Calculated properties

DFT-PBEsol predicts that the band of the Si-O stretch of OH bonded to In and Si (one mode per cell) at the reacting site after the step O-SiMe3* + InMe3 → O-InMe2* + SiMe4 (earlier: SiMe3(NMe2) binds at O-H and loses NMe2 as HNMe2) on (101)-oriented alpha-cristobalite SiO2 with 4.9 Q3 Si-OH surface sites per nm² (supercell cross-section 1.6 nm²) (remark: another conformer than in r2SCAN+rVV10; the product may have lower forms) has a mean length of the stretching bonds of 1.667 Å. r2SCAN+rVV10 predicts that the band of the symmetric Ru-C stretch of CH2 bonded to C and three Ru (mixed with the skeletal bend at Ru bonded to C and 9 Ru; one mode per cell) at the reacting site before the step ZnEt* → Zn* + Et* (earlier: ZnEt2 dissociates at its bond to Et) on clean Ru(0001) (supercell cross-section 1.0 nm²) has a mean length of the stretching bonds of 2.204 Å, a Cartesian force constant between the bond's two atoms (along the bond) of 3.3 eV/Å² and a share of the named motion in the band of 58 %. r2SCAN+rVV10 predicts that the band of the Hf-F stretch of F bonded to two Hf (mixed with the antisymmetric Hf-F stretch of F bonded to three Hf; the higher in wavenumber of 2 such; 9 modes per cell) on fluorinated monoclinic HfO2(-111), with 18.3 F per nm² (1.3 nm² cell) has a mean length of the stretching bonds of 2.016 Å, a Cartesian force constant between the bond's two atoms (along the bond) of 12.4 eV/Å² and a share of the named motion in the band of 70 %.